First-principles data

* Rb2InGaAs2O (Cm, no. 8): r2SCAN-L electron band mass 0.17 mₑ
* rubidium sodium silver phosphide (RbNa2Ag3P2) (R-3m, no. 166): PBEsol (remark: doubtful) electron band mass 0.27 mₑ
* Hf2ZrS5Se (P3m1, no. 156): MN15-L electron band mass 0.75 mₑ
* lithium tantalum telluride (LiTaTe2) (P6_3/mmc, no. 194): optB88-vdW (remark: doubtful) electron band mass 0.47 mₑ
* cesium rubidium platinum carbide (CsRbPtC2) (P3m1, no. 156): LDA electron band mass 0.32 mₑ
* K5AgO2Se (P4/mmm, no. 123): HSE06 electron band mass 0.58 mₑ
* YZrNO2 (I2_12_12_1, no. 24), at 8 gigapascals: PBEsol electron band mass 0.54 mₑ
* cesium gold hafnium selenide (Cs2Au2HfSe4) (C222, no. 21): LDA electron band mass 0.22 mₑ